RbNa2Te4 [C2/c]; r²SCAN+rVV10; Te 5s partial density of states at the Fermi level per eV per Te atom: 0.015; Te 5p partial density of states at the Fermi level per eV per Te atom: 0.56